First-principles data

When α-PbO2-type TiO2 with 1 Ca for Ti and 2 F for O in 16 formula units (lowest arrangement found, stress-free) is calculated with r2SCAN+rVV10 (remark: this method missed its lab check; the rutile cell can't hold a distortion that may lower it; these methods wrongly put other TiO2 phases below rutile; the α-PbO2-type cell's phonons weren't tested), the total energy referenced to the rutile polymorph is -35.0 meV per formula unit. When (Be, W) co-doped TiO2 in the α-PbO2 structure (1 Be and 1 W on Ti sites per 8 f.u.) (lowest-energy config. found, stress σ = 0) is calculated with LDA (remark: the same calculation in r2SCAN+rVV10 missed its lab check; the rutile cell is partly reconstructed; the α-PbO2-type cell is partly reconstructed; these methods wrongly put other TiO2 phases below rutile; the α-PbO2-type cell's phonons weren't tested), the total energy referenced to the rutile polymorph is -33.6 meV per formula unit. When an anatase TiO2 supercell of 16 formula units with 1 Al substituting for Ti and 1 F for O (lowest-energy config. found, stress σ = 0) is calculated with PBEsol (remark: the same calculation in r2SCAN+rVV10 missed its lab check; these methods wrongly put other TiO2 phases below rutile), the total energy referenced to the rutile polymorph is -43.4 meV per formula unit. We ran LDA on (Y, Ta) co-doped TiO2 in the α-PbO2 structure (1 Y and 1 Ta on Ti sites per 8 f.u.) (lowest-energy config. found, stress σ = 0) (remark: the same calculation in r2SCAN+rVV10 missed its lab check; the α-PbO2-type cell is partly reconstructed; these methods wrongly put other TiO2 phases below rutile; the α-PbO2-type cell's phonons weren't tested) and found that its total energy referenced to the rutile polymorph is -122.5 meV per formula unit. We ran r2SCAN+rVV10 on (Y, V) co-doped TiO2 in the α-PbO2 structure (1 Y and 1 V on Ti sites per 8 f.u.) (lowest-energy config. found, stress σ = 0) (remark: this method missed its lab check; functionals give different forms of the rutile cell; the α-PbO2-type cell is partly reconstructed; these methods wrongly put other TiO2 phases below rutile; the α-PbO2-type cell's phonons weren't tested) and found that its total energy referenced to the rutile polymorph is -74.2 meV per formula unit. We ran r2SCAN+rVV10 on an α-PbO2-type (TiO2)_8 cell with 3 Ti → Ce (a single unstressed quasi-random cell) (remark: this method missed its lab check; the α-PbO2-type cell is partly reconstructed; these methods wrongly put other TiO2 phases below rutile; the α-PbO2-type cell's phonons weren't tested) and found that its total energy referenced to the rutile polymorph is -77.8 meV per formula unit. We ran LDA on α-PbO2-type TiO2 with 1 La for Ti and 1 F for O in 16 formula units (lowest arrangement found, stress-free) (remark: the same calculation in r2SCAN+rVV10 missed its lab check; the rutile cell is partly reconstructed; the rutile cell can't hold a distortion that may lower it; the α-PbO2-type cell is partly reconstructed; these methods wrongly put other TiO2 phases below rutile; the α-PbO2-type cell's phonons weren't tested) and found that its total energy referenced to the rutile polymorph is -53.7 meV per formula unit. We ran r2SCAN+rVV10 on (La, Sb) co-doped TiO2 in the α-PbO2 structure (1 La and 1 Sb on Ti sites per 8 f.u.) (lowest-energy config. found, stress σ = 0) (remark: this method missed its lab check; the rutile cell is partly reconstructed; functionals give different forms of the rutile cell; the α-PbO2-type cell is partly reconstructed; these methods wrongly put other TiO2 phases below rutile; the α-PbO2-type cell's phonons weren't tested) and found that its total energy referenced to the rutile polymorph is -93.4 meV per formula unit.